crystal  space group  system  functional  calculated bandgap [eV]  experiment
tetragonal Pd5Au2Sb  I4/mmm, No. 139  -  HSE06  0.0  -
tetragonal Sr2Fe2OSe2F2  I4/mmm, No. 139  (100) facet, thickness t = 4.0 Å  HSEsol  1.8  -
AuAg6Zn2  -  (110) film, about 11 Å thick (on the ordered crystal's own axes), with In for the outermost Ag  r2SCAN  0.0  -
tetragonal Sc5Pt4Sn  P4/mmm, No. 123  (110) facet, thickness t = 9.2 Å  HSE06  0.0  -
tetragonal Pt2Ni  I4/mmm, No. 139  (001) facet, thickness t = 16.5 Å  PBEsol+DMFT  0.0  -
monoclinic Na2HOBr  P21/m, No. 11  -  HSE06  4.8  -
ZrGa2Al3  -  (001) film, about 12 Å thick (on the ordered crystal's own axes), with In for the outermost Al  r2SCAN  0.0  -
CsZnAs  C2/m  (010) surface, 4.2 Å film  HSE06  0.8  -
trigonal Th2N2S  P-3m1, No. 164  (11-20) facet, thickness t = 12.0 Å  HISS+SOC  2.7  -
rhombohedral Ba3SiS4O  R3m, No. 160  -  HSE06  3.9  -
monoclinic Mg3PdIn  C2/m, No. 12  (110) facet, thickness t = 8.3 Å  r2SCAN  0.0  -
rhombohedral titanium aluminide  R-3m, No. 166  -  HSE06  0.0  TiAl (phase not stated): band gap 0 eV (metallic, no gap)
orthorhombic Ta5MoSi8  Amm2, No. 38  -  r2SCAN  0.0  -
InGaBi2  -  (110)-oriented film, thickness ≈ 13 Å, indices referred to the ordered cell  HSE03  0.0  -
rhombohedral Y2CI2  R-3m, No. 166  nanosheet, 2-layer stack  vdW-DF2  0.6  -
TlCuF3  I4/mcm  (100) surface, 5.9 Å film  r2SCAN+rVV10+SOC  0.0  -